Computed values

Sn2Ge3Se6 (space group C2) / AM05 / electronic DOS in a window of about ±0.4 eV centered on the Fermi energy: 0.345 states/eV per atom
Sr2Zn4AlInSi2 (space group No. 5) / DFT (PBEsol) / electronic DOS in a window of about ±0.4 eV centered on the Fermi energy: 0.239 states/eV per atom / modulus of rigidity (Hill average): 48.47 GPa / Young's modulus (Voigt–Reuss–Hill average): 116.4 GPa / highest Gamma-point phonon wavenumber of the calculated cell: 336.9 cm⁻¹ / formation energy referenced to the Imm2 phases of SrZn2AlSi and SrZn2InSi: 0.434 meV per atom / ν_H: 0.201
LaAgCuZn3 (space group No. 38) / DFT (PBEsol) / electronic DOS in a window of about ±0.4 eV centered on the Fermi energy: 0.484 states/eV per atom
Al3InN2PAs (space group No. 8) / DFT (r2SCAN) / electronic DOS in a window of about ±0.4 eV centered on the Fermi energy: 0.107 states/eV per atom / highest Gamma-point phonon wavenumber of the calculated cell: 663.9 cm⁻¹ / formation energy referenced to the Cm phases of In4N2PAs and Al4N2PAs: 91.82 meV per atom
TiTeSe (space group No. 8) / r2SCAN+rVV10 / electronic DOS in a window of about ±0.4 eV centered on the Fermi energy: 0.388 states/eV per atom / formation energy referenced to the P-3m1 phases of TiTe2 and TiSe2: 10.10 meV per atom
Co2Sn3Pb (space group Fmm2) / DFT (r2SCAN) / electronic DOS in a window of about ±0.4 eV centered on the Fermi energy: 0.575 states/eV per atom / highest Gamma-point phonon wavenumber of the calculated cell: 205.8 cm⁻¹
Li3CoNi5Ge3 (space group No. 44) / DFT (PBEsol) / electronic DOS in a window of about ±0.4 eV centered on the Fermi energy: 0.571 states/eV per atom / modulus of rigidity (Hill average): 40.11 GPa / Young's modulus (Voigt–Reuss–Hill average): 110.7 GPa / highest Gamma-point phonon wavenumber of the calculated cell: 487.1 cm⁻¹ / formation energy referenced to the Fm-3m phases of LiCo2Ge and LiNi2Ge: 0.286 meV per atom / ν_H: 0.380
Hf4SeS (space group No. 38) / SG4 / electronic DOS in a window of about ±0.4 eV centered on the Fermi energy: 0.457 states/eV per atom